DFT results

When La2YTa3O12 (C2/c) is calculated with DFT (r2SCAN), the ρ_calc is 7.63 g cm⁻³, the decomposition energy ΔEd (compound minus competing phases) is 15 meV atom⁻¹ and the E_coh per atom is 7.41 eV per atom.